Relaxed structures from a DFT study of a Si vacancy near the interface of Al2O3 on Si(001)

They can include metastable forms and reference structures, such as a clean host or a free molecule. Learned potentials proposed many of the starting structures, and made any amorphous part.

A periodic cell (Al54H4O93Si103, charge -1, net moment 1 μB), relaxed in r2SCAN:
254
Lattice="10.8885 0 0 0 10.8885 0 0.0498 0.3116 31.9149" pbc="T T T"
O 1.448 4.23 0.022
O 4.003 7.085 0.093
Si 0.232 5.281 0.537
Si 5.08 5.922 0.538
Si 5.998 10.403 0.493
Si 8.362 2.545 0.551
Si 7.734 8.748 0.645
Si 10.696 0.418 0.703
Si 2.559 3.184 0.722
Si 3.029 8.241 0.739
Si 6.818 1.336 1.818
Si 1.379 6.944 1.842
Si 6.81 6.939 1.827
Si 9.524 4.169 1.861
Si 9.481 9.689 1.913
Si 1.415 1.546 1.988
Si 4.134 4.312 1.987
Si 4.306 9.658 2.025
Si 5.726 2.997 3.16
Si 8.015 5.412 3.166
Si 10.88 8.27 3.205
Si 2.871 0.183 3.261
Si 8.165 0.158 3.342
Si 10.851 2.87 3.325
Si 2.74 5.628 3.323
Si 5.558 8.232 3.375
Si 4.254 1.628 4.53
Si 9.45 6.855 4.505
Si 1.407 9.67 4.54
Si 1.373 4.24 4.646
Si 9.395 1.642 4.693
Si 4.242 6.814 4.697
Si 6.872 9.637 4.711
Si 10.89 0.18 5.945
Si 2.8 2.871 5.94
Si 5.477 0.181 5.968
Si 7.931 3.108 6.018
Si 5.713 5.356 6.023
Si 10.866 5.604 5.952
Si 2.789 8.279 5.968
Si 8.237 8.25 5.995
Si 1.405 1.509 7.301
Si 4.145 4.21 7.34
Si 9.511 4.256 7.344
Si 1.381 6.95 7.316
Si 4.107 9.684 7.321
Si 9.589 9.663 7.316
Si 6.815 1.534 7.368
Si 6.857 6.912 7.367
Si 2.735 0.134 8.692
Si 8.225 0.141 8.678
Si 0.017 2.859 8.666
Si 5.441 2.858 8.743
Si 2.764 5.589 8.671
Si 0.051 8.328 8.695
Si 5.469 8.311 8.684
Si 8.22 5.608 8.761
Si 1.388 4.226 10.023
Si 6.856 9.667 10.039
Si 4.088 1.486 10.06
Si 9.564 1.498 10.076
Si 6.838 4.222 10.076
Si 4.122 6.938 10.06
Si 9.578 6.997 10.075
Si 1.386 9.671 10.087
Si 5.508 0.164 11.378
Si 2.72 2.841 11.394
Si 8.17 2.847 11.443
Si 0.044 5.61 11.381
Si 5.521 5.607 11.444
Si 2.751 8.288 11.423
Si 8.203 8.325 11.448
Si 0.018 0.133 11.474
Si 4.147 4.169 12.697
Si 9.531 4.284 12.715
Si 4.172 9.674 12.686
Si 1.386 1.512 12.819
Si 6.821 1.475 12.845
Si 1.377 6.927 12.794
Si 6.892 6.96 12.859
Si 9.51 9.68 12.863
Si 2.815 5.511 14.021
Si 10.828 2.935 14.071
Si 5.517 8.409 14.116
Si 2.841 10.982 14.069
Si 5.438 2.855 14.173
Si 8.26 5.562 14.236
Si 10.866 8.269 14.177
Si 8.138 0.142 14.292
Si 4.139 6.961 15.278
Si 1.431 4.184 15.376
Si 1.424 9.666 15.383
Si 9.486 1.652 15.541
Si 6.814 4.186 15.549
Si 4.088 1.464 15.568
Si 9.584 6.933 15.696
Si 6.753 9.671 15.733
Si 0.451 0.6 16.429
Si 2.15 2.278 16.583
Si 2.659 8.129 16.63
Si 5.675 5.893 16.661
Si 0.506 5.797 16.769
Si 7.959 8.088 17.044
Si 5.575 0.42 17.107
Si 7.939 2.72 17.058
O 1.56 7.008 17.185
O 6.838 6.891 17.317
O 6.948 1.375 17.53
H 4.88 5.349 17.78
O 3.582 8.714 17.81
H 0.141 0.315 17.86
O 0.418 5.029 18.217
O 2.188 2.349 18.25
O 8.506 8.739 18.415
O 8.269 3.34 18.491
O 5.173 0.367 18.749
Al 1.601 0.845 19.291
Al 1.057 3.619 19.256
O 1.495 10.019 19.294
Al 7.007 0.879 19.421
Al 3.724 8.262 19.466
O 8.769 0.603 19.616
O 2.499 4.665 19.597
O 5.426 7.613 19.607
O 0.331 2.046 19.69
O 5.422 4.688 19.839
Al 1.156 6.042 19.755
O 7.917 5.61 19.872
Al 8.636 9.628 19.947
Al 6.255 6.154 20.036
O 2.244 7.466 20.017
O 10.686 7.2 20.104
Al 7.615 3.772 20.159
O 6.57 2.285 20.332
O 6.895 10.155 20.33
Al 0.852 8.774 20.367
Al 4.423 11.085 20.434
O 2.878 1.041 20.523
Al 9.82 1.596 20.638
Al 3.902 4.418 20.581
O 0.278 4.672 20.586
Al 9.117 6.626 20.716
O 4.274 9.389 20.72
O 10.164 9.621 20.815
Al 6.018 8.699 20.989
O 8.075 8.101 21.102
O 9.062 3.128 21.173
O 4.127 3.026 21.637
O 6.1 6.615 21.791
O 5.219 0.72 21.94
O 3.404 5.489 22.007
O 10.609 0.925 22.051
Al 2.803 1.901 22.072
Al 5.843 2.49 22.081
O 6.922 4.049 22.066
O 1.374 9.207 22.122
Al 10.436 4.426 22.155
O 9.082 5.682 22.244
O 1.513 3.109 22.378
Al 10.635 10.028 22.528
Al 4.648 6.458 22.761
O 6.214 9.129 22.754
O 7.364 1.659 22.916
Al 8.203 8.436 22.907
Al 6.664 10.922 22.924
Al 8.321 3.11 22.983
Al 2.171 4.635 22.981
O 0.718 5.597 23.066
Al 7.218 5.566 23.112
O 9.993 8.293 23.188
O 2.173 0.888 23.349
O 3.977 7.955 23.271
O 8.352 10.211 23.258
Al 2.424 8.765 23.421
Al 0.421 1.798 23.526
O 10.066 3.161 23.456
O 5.292 2.716 23.978
O 5.482 5.556 23.992
Al 10.9 6.981 23.962
O 7.65 7.138 23.971
O 7.947 4.337 24.319
Al 4.978 9.17 24.29
O 10.745 10.815 24.252
O 2.995 4.099 24.418
O 5.734 10.819 24.517
O 1.46 7.838 24.582
Al 4.747 4.191 24.717
O 3.204 9.757 24.729
Al 9.13 10.484 24.85
Al 2.147 0.442 25.108
Al 5.074 1.414 25.11
O 1.04 2.053 25.305
O 10.239 6.147 25.364
Al 8.865 5.045 25.608
O 5.704 8.271 25.649
O 3.446 1.571 25.724
Al 7.396 7.667 25.665
O 8.543 9.044 25.703
Al 2.307 3.167 25.872
O 8.552 0.614 26.186
Al 1.994 8.429 26.212
O 1.432 10.212 26.446
O 4.474 4.332 26.491
O 1.84 4.924 26.504
O 7.71 6.078 26.453
O 5.876 2.018 26.575
O 9.873 4.205 26.817
O 3.462 7.423 26.763
Al 0.279 5.727 26.919
Al 3.366 5.689 27.073
Al 7.356 1.37 27.191
O 0.792 7.507 27.18
Al 5.172 8.093 27.418
Al 8.221 9.743 27.374
Al 4.714 2.857 27.69
O 7.251 8.272 27.677
O 2.712 2.903 27.759
Al 0.41 10.843 27.77
Al 9.681 2.966 28.014
O 9.929 9.707 27.957
O 7.964 2.648 28.183
Al 7.611 6.573 28.182
O 7.046 10.879 28.216
O 5.648 6.534 28.266
O 10.609 1.499 28.353
O 4.672 9.427 28.35
O 9.439 6.865 28.523
Al 10.638 8.117 28.484
O 0.526 5.211 28.679
O 4.421 1.347 28.773
O 3.305 5.274 28.856
O 1.804 10.926 28.942
Al 2.692 1.535 28.966
O 5.593 3.776 28.956
Al 1.902 4.183 28.961
Al 5.44 10.74 29.123
O 7.96 5.214 29.304
Al 4.993 5.399 29.428
Al 7.273 3.63 29.541
Al 9.818 5.397 29.633
O 9.92 3.509 29.692
O 1.637 2.664 29.924
O 0.583 8.575 29.865
Al 10.835 2.054 30.22
Al 1.407 9.929 30.394
O 5.675 10.872 30.836
O 0.397 0.402 31.046
O 5.519 5.557 31.035
O 7.544 3.122 31.14
O 10.321 6.025 31.159
H 8.241 8.712 31.175
O 2.618 9.607 31.522
H 3.405 2.84 31.557
O 9.791 1.958 31.874

A periodic cell (Al54H4O93Si103, charge -1, net moment 1 μB), relaxed in r2SCAN:
254
Lattice="10.8885 0 0 0 10.8885 0 0.0498 0.3116 31.9149" pbc="T T T"
O 1.35 4.215 0.135
O 3.923 7.04 0.07
Si 5.057 5.927 0.51
Si 5.984 10.445 0.494
Si 8.349 2.566 0.561
Si 0.134 5.284 0.612
Si 7.738 8.806 0.587
Si 10.686 0.43 0.708
Si 2.991 8.222 0.738
Si 2.523 3.2 0.753
Si 6.811 6.985 1.716
Si 6.847 1.344 1.857
Si 1.325 6.951 1.857
Si 9.488 9.669 1.899
Si 1.408 1.549 1.997
Si 9.36 4.203 1.96
Si 4.122 4.345 1.997
Si 4.317 9.632 1.999
Si 5.632 2.941 3.193
Si 2.854 0.141 3.255
Si 8.209 0.138 3.348
Si 10.829 2.9 3.323
Si 2.712 5.659 3.321
Si 10.811 8.217 3.252
Si 5.611 8.225 3.359
Si 7.203 4.409 4.402
Si 1.402 9.622 4.538
Si 4.208 1.575 4.569
Si 1.369 4.254 4.647
Si 9.372 6.788 4.584
Si 9.583 1.488 4.696
Si 4.156 6.937 4.665
Si 6.908 9.629 4.714
Si 2.798 2.884 5.944
Si 5.628 5.552 5.869
Si 0.104 0.111 5.959
Si 5.511 0.171 5.971
Si 8.227 2.926 5.952
Si 0.011 5.633 5.975
Si 2.78 8.324 5.965
Si 8.279 8.278 6.033
Si 1.445 1.502 7.316
Si 6.882 1.54 7.324
Si 4.208 4.244 7.26
Si 9.598 4.236 7.349
Si 6.864 6.935 7.34
Si 1.427 6.959 7.329
Si 4.134 9.691 7.326
Si 9.632 9.675 7.346
Si 2.834 5.592 8.644
Si 2.781 0.145 8.699
Si 8.263 0.166 8.676
Si 0.07 2.858 8.686
Si 5.506 2.892 8.673
Si 8.234 5.59 8.705
Si 0.088 8.325 8.703
Si 5.5 8.314 8.681
Si 4.151 1.518 10.021
Si 1.453 4.234 10.007
Si 9.596 6.981 10.042
Si 6.894 9.678 10.022
Si 9.598 1.511 10.085
Si 6.873 4.231 10.058
Si 4.158 6.943 10.059
Si 1.421 9.678 10.087
Si 5.549 0.182 11.355
Si 2.776 2.851 11.377
Si 8.201 2.862 11.436
Si 0.081 5.612 11.352
Si 5.56 5.613 11.434
Si 2.784 8.293 11.416
Si 8.236 8.325 11.425
Si 0.051 0.139 11.47
Si 4.186 4.18 12.691
Si 9.57 4.295 12.699
Si 4.207 9.69 12.666
Si 1.427 1.523 12.801
Si 6.854 1.485 12.834
Si 1.402 6.933 12.778
Si 6.927 6.969 12.845
Si 9.541 9.681 12.848
Si 2.842 5.519 14.008
Si 10.862 2.941 14.055
Si 5.548 8.421 14.098
Si 2.874 10.992 14.056
Si 5.471 2.862 14.165
Si 8.297 5.574 14.221
Si 10.893 8.273 14.164
Si 8.169 0.147 14.277
Si 4.167 6.974 15.262
Si 1.458 4.194 15.365
Si 1.453 9.673 15.364
Si 9.514 1.659 15.526
Si 6.849 4.197 15.533
Si 4.114 1.475 15.559
Si 9.611 6.945 15.688
Si 6.78 9.681 15.72
Si 0.48 0.606 16.412
Si 2.173 2.287 16.573
Si 5.704 5.901 16.644
Si 2.684 8.136 16.617
Si 0.529 5.806 16.757
Si 7.965 2.729 17.047
Si 7.982 8.098 17.034
Si 5.597 0.429 17.094
O 1.588 7.013 17.173
O 6.861 6.902 17.306
O 6.97 1.385 17.518
H 0.174 0.322 17.845
H 4.909 5.352 17.76
O 3.597 8.726 17.802
O 2.197 2.358 18.241
O 0.431 5.039 18.207
O 8.521 8.749 18.409
O 8.29 3.347 18.484
O 5.192 0.378 18.737
Al 1.065 3.628 19.245
Al 1.61 0.852 19.279
O 1.503 10.026 19.292
Al 7.02 0.889 19.409
Al 3.732 8.27 19.458
O 8.781 0.612 19.609
O 2.505 4.673 19.592
O 5.435 7.62 19.602
O 0.342 2.054 19.685
Al 1.163 6.05 19.747
O 5.425 4.697 19.831
O 7.923 5.618 19.865
Al 8.646 9.639 19.939
Al 6.26 6.16 20.031
O 2.252 7.474 20.01
Al 7.629 3.78 20.148
O 10.693 7.208 20.098
O 6.581 2.296 20.322
O 6.906 10.166 20.322
Al 4.435 0.207 20.42
Al 0.859 8.781 20.363
O 2.889 1.049 20.511
Al 9.831 1.605 20.632
Al 3.908 4.427 20.575
O 0.283 4.68 20.577
Al 9.122 6.637 20.709
O 4.284 9.4 20.709
O 10.171 9.628 20.812
Al 6.027 8.711 20.978
O 8.078 8.11 21.096
O 9.07 3.137 21.166
O 4.134 3.034 21.629
O 6.106 6.619 21.787
O 5.227 0.73 21.929
O 10.61 0.932 22.049
O 3.408 5.497 22.002
Al 2.811 1.906 22.061
Al 5.85 2.499 22.07
O 6.929 4.057 22.059
Al 10.436 4.438 22.144
O 1.377 9.21 22.12
O 9.084 5.693 22.237
O 1.522 3.116 22.372
Al 10.64 10.034 22.525
O 6.218 9.137 22.746
Al 4.652 6.467 22.755
O 7.367 1.669 22.912
Al 8.203 8.444 22.902
Al 6.668 10.931 22.918
Al 8.326 3.119 22.978
Al 2.172 4.645 22.973
O 0.719 5.606 23.059
Al 7.22 5.575 23.106
O 9.993 8.299 23.184
O 2.176 0.896 23.339
O 3.979 7.963 23.267
O 8.354 10.219 23.258
O 10.07 3.173 23.448
Al 2.424 8.768 23.421
Al 0.429 1.813 23.513
O 5.289 2.726 23.97
O 5.483 5.565 23.988
Al 10.899 6.987 23.958
O 7.65 7.146 23.968
O 7.949 4.345 24.314
Al 4.977 9.178 24.285
O 10.753 10.814 24.251
O 2.988 4.12 24.42
O 5.732 10.827 24.507
O 1.458 7.842 24.584
Al 4.745 4.2 24.71
O 3.201 9.764 24.725
Al 9.135 10.488 24.849
Al 2.141 0.447 25.099
Al 5.071 1.422 25.099
O 1.037 2.061 25.294
O 10.24 6.153 25.363
Al 8.864 5.053 25.605
O 5.702 8.283 25.648
O 3.443 1.579 25.711
Al 7.394 7.676 25.661
O 8.544 9.05 25.703
Al 2.304 3.171 25.862
O 8.551 0.618 26.185
Al 1.986 8.438 26.213
O 1.43 10.223 26.448
O 4.471 4.338 26.484
O 1.832 4.924 26.525
O 7.711 6.089 26.452
O 5.873 2.022 26.565
O 9.867 4.214 26.819
O 3.457 7.436 26.761
Al 0.269 5.739 26.925
Al 3.367 5.7 27.063
Al 7.352 1.376 27.185
O 0.782 7.518 27.186
Al 5.172 8.106 27.42
Al 8.217 9.751 27.372
O 2.705 2.9 27.743
Al 4.709 2.859 27.678
O 7.245 8.28 27.676
Al 0.405 10.854 27.771
Al 9.67 2.974 28.015
O 9.925 9.718 27.96
O 7.955 2.652 28.184
Al 7.605 6.58 28.182
O 7.039 10.886 28.213
O 5.641 6.539 28.258
O 10.607 1.512 28.35
O 4.675 9.43 28.37
O 9.426 6.879 28.542
Al 10.628 8.127 28.492
O 0.508 5.229 28.689
O 4.41 1.354 28.762
O 3.297 5.279 28.841
O 5.586 3.774 28.946
Al 1.89 4.192 28.91
O 1.796 10.935 28.949
Al 2.682 1.546 28.964
Al 5.437 10.757 29.125
O 7.946 5.217 29.3
Al 4.983 5.396 29.411
Al 7.263 3.632 29.544
Al 9.801 5.404 29.647
O 9.904 3.516 29.693
O 1.629 2.692 29.912
O 0.566 8.587 29.878
Al 10.831 2.076 30.225
Al 1.392 9.943 30.403
O 5.669 10.94 30.837
O 0.391 0.426 31.048
O 5.498 5.545 31.021
O 7.529 3.131 31.148
H 8.225 8.8 31.104
O 10.258 5.996 31.201
H 3.359 2.919 31.546
O 2.595 9.614 31.538
O 9.775 1.971 31.884

A periodic cell (Al54H4O93Si103, charge -1, net moment 1 μB), relaxed in r2SCAN:
254
Lattice="10.8885 0 0 0 10.8885 0 0.0498 0.3116 31.9149" pbc="T T T"
O 4.042 7.095 0.1
Si 0.283 5.292 0.507
Si 5.109 5.924 0.546
Si 5.993 10.458 0.501
Si 8.379 2.586 0.555
Si 7.712 8.795 0.609
Si 10.691 0.432 0.7
Si 2.581 3.185 0.703
Si 3.054 8.256 0.721
Si 9.565 4.199 1.844
Si 1.364 6.992 1.794
Si 6.84 6.962 1.803
Si 6.876 1.343 1.868
Si 9.511 9.662 1.851
Si 1.425 1.568 1.982
Si 4.097 4.35 2.013
Si 4.322 9.688 2.023
Si 8.385 5.772 3.137
Si 5.555 2.881 3.181
Si 10.729 8.134 3.176
Si 2.812 0.135 3.258
Si 8.242 0.102 3.338
Si 10.876 2.903 3.322
Si 2.678 5.694 3.312
Si 5.587 8.251 3.359
Si 6.965 4.323 4.472
Si 1.324 9.586 4.473
Si 4.165 1.54 4.588
Si 9.573 1.505 4.675
Si 1.217 4.428 4.662
Si 4.118 6.969 4.666
Si 7.075 9.464 4.708
Si 0.082 0.102 5.933
Si 2.717 2.945 5.943
Si 8.204 2.929 5.949
Si 5.536 5.571 5.919
Si 2.725 8.347 5.947
Si 5.571 0.093 5.96
Si 10.652 5.886 6.039
Si 8.543 8.008 6.039
Si 1.415 1.502 7.298
Si 6.871 1.525 7.317
Si 4.148 4.243 7.289
Si 6.897 6.906 7.334
Si 9.64 9.642 7.34
Si 4.125 9.678 7.306
Si 9.55 4.27 7.355
Si 1.387 6.996 7.351
Si 8.248 0.143 8.663
Si 2.777 0.153 8.683
Si 0.048 2.865 8.668
Si 5.482 2.88 8.671
Si 2.79 5.597 8.659
Si 5.504 8.309 8.657
Si 8.193 5.565 8.759
Si 0.095 8.359 8.755
Si 4.133 1.516 10.024
Si 1.419 4.234 10.014
Si 4.152 6.944 10.049
Si 6.877 9.673 10.02
Si 9.584 1.504 10.071
Si 6.836 4.206 10.087
Si 9.58 6.986 10.052
Si 1.433 9.704 10.113
Si 5.534 0.18 11.357
Si 8.187 2.844 11.442
Si 2.756 2.853 11.379
Si 0.059 5.614 11.365
Si 5.534 5.61 11.445
Si 2.789 8.299 11.422
Si 8.22 8.326 11.433
Si 0.044 0.153 11.479
Si 4.164 4.179 12.701
Si 9.551 4.29 12.705
Si 4.203 9.691 12.679
Si 1.415 1.531 12.813
Si 6.841 1.477 12.843
Si 1.395 6.937 12.779
Si 6.912 6.968 12.852
Si 9.53 9.686 12.851
Si 2.827 5.523 14.017
Si 10.85 2.947 14.066
Si 5.542 8.423 14.111
Si 2.865 10.995 14.062
Si 5.458 2.861 14.169
Si 8.283 5.573 14.228
Si 10.886 8.277 14.167
Si 8.16 0.144 14.288
Si 4.157 6.975 15.27
Si 1.446 4.198 15.376
Si 1.444 9.677 15.371
Si 9.505 1.661 15.534
Si 6.836 4.196 15.54
Si 4.107 1.475 15.568
Si 9.603 6.946 15.691
Si 6.774 9.681 15.733
Si 0.471 0.61 16.422
Si 2.167 2.291 16.58
Si 2.679 8.143 16.624
Si 5.694 5.902 16.652
Si 0.523 5.813 16.766
Si 7.977 8.097 17.043
Si 5.593 0.432 17.107
Si 7.958 2.731 17.055
O 1.579 7.023 17.179
O 6.856 6.899 17.312
O 6.965 1.387 17.527
H 4.898 5.355 17.768
O 3.598 8.73 17.806
H 0.166 0.322 17.854
O 2.2 2.364 18.247
O 0.434 5.047 18.216
O 8.522 8.747 18.416
O 8.287 3.354 18.488
O 5.19 0.381 18.749
Al 1.614 0.86 19.289
Al 1.066 3.635 19.255
O 1.51 10.034 19.295
Al 7.021 0.891 19.421
Al 3.74 8.276 19.463
O 8.784 0.615 19.616
O 2.508 4.678 19.601
O 5.442 7.629 19.604
O 0.343 2.06 19.689
O 5.429 4.706 19.836
Al 1.168 6.057 19.755
O 7.93 5.623 19.873
Al 8.65 9.639 19.947
Al 6.267 6.168 20.035
O 2.258 7.481 20.014
O 10.7 7.216 20.106
Al 7.635 3.785 20.157
O 6.585 2.302 20.329
O 6.911 10.167 20.329
Al 4.435 0.211 20.434
Al 0.867 8.789 20.369
O 2.891 1.057 20.522
Al 9.835 1.608 20.639
Al 3.913 4.435 20.582
O 0.282 4.689 20.582
Al 9.132 6.638 20.718
O 4.287 9.402 20.719
O 10.178 9.636 20.816
Al 6.031 8.712 20.989
O 8.09 8.114 21.104
O 9.077 3.14 21.173
O 4.139 3.041 21.637
O 6.112 6.633 21.789
O 5.235 0.735 21.937
O 3.417 5.506 22.008
O 10.624 0.939 22.052
Al 2.81 1.921 22.069
Al 5.856 2.505 22.079
O 6.936 4.065 22.064
O 1.387 9.221 22.125
Al 10.452 4.438 22.156
O 9.095 5.694 22.246
O 1.522 3.131 22.372
Al 10.647 10.042 22.53
Al 4.661 6.474 22.761
O 6.227 9.144 22.756
O 7.378 1.675 22.915
Al 8.216 8.451 22.908
Al 6.678 10.938 22.923
Al 8.334 3.126 22.984
Al 2.184 4.653 22.982
O 0.731 5.614 23.067
Al 7.232 5.582 23.112
O 10.006 8.308 23.191
O 3.99 7.97 23.277
O 8.365 10.226 23.258
O 2.184 0.911 23.35
Al 2.438 8.781 23.425
Al 0.431 1.81 23.53
O 10.078 3.174 23.459
O 5.306 2.733 23.976
O 5.495 5.571 23.991
Al 10.913 6.997 23.965
O 7.66 7.154 23.974
O 7.958 4.352 24.32
Al 4.991 9.187 24.294
O 10.755 10.832 24.254
O 3.008 4.111 24.416
O 5.749 10.836 24.517
O 1.474 7.854 24.589
Al 4.76 4.207 24.717
O 3.22 9.779 24.725
Al 9.139 10.501 24.852
Al 2.163 0.461 25.11
Al 5.089 1.431 25.109
O 1.052 2.069 25.308
O 10.248 6.165 25.367
Al 8.874 5.062 25.61
O 3.461 1.59 25.727
Al 7.405 7.683 25.668
O 5.713 8.29 25.658
O 8.549 9.063 25.705
Al 2.316 3.188 25.872
O 8.566 0.634 26.189
Al 2.003 8.443 26.22
O 1.445 10.227 26.445
O 4.485 4.352 26.491
O 1.852 4.949 26.491
O 7.718 6.094 26.457
O 5.892 2.039 26.572
O 9.88 4.22 26.819
O 3.474 7.444 26.775
Al 0.291 5.743 26.919
Al 3.373 5.707 27.075
Al 7.367 1.387 27.192
O 0.802 7.523 27.19
Al 5.188 8.113 27.433
Al 8.23 9.758 27.378
Al 4.724 2.875 27.684
O 7.263 8.286 27.682
O 2.716 2.926 27.758
Al 0.42 10.855 27.769
Al 9.69 2.978 28.012
O 9.94 9.721 27.96
O 7.975 2.659 28.193
Al 7.621 6.586 28.188
O 7.055 10.895 28.218
O 5.663 6.552 28.285
O 10.622 1.512 28.354
O 4.693 9.44 28.379
O 9.45 6.878 28.525
Al 10.648 8.132 28.496
O 0.539 5.22 28.674
O 4.428 1.365 28.758
O 3.316 5.291 28.859
O 1.816 10.939 28.938
Al 2.7 1.55 28.955
O 5.604 3.788 28.953
Al 1.915 4.199 28.978
Al 5.452 10.769 29.133
O 7.97 5.225 29.309
Al 5.002 5.407 29.435
Al 7.281 3.641 29.548
Al 9.828 5.406 29.625
O 9.931 3.522 29.691
O 1.653 2.674 29.928
O 0.586 8.601 29.878
Al 10.849 2.069 30.219
Al 1.428 9.95 30.398
O 5.685 10.965 30.843
O 0.422 0.429 31.05
O 5.514 5.527 31.052
O 10.344 6.03 31.145
H 8.149 8.761 31.117
O 7.539 3.139 31.156
O 2.674 9.622 31.489
H 3.462 2.857 31.557
O 9.794 1.982 31.869
O 1.549 4.555 31.895
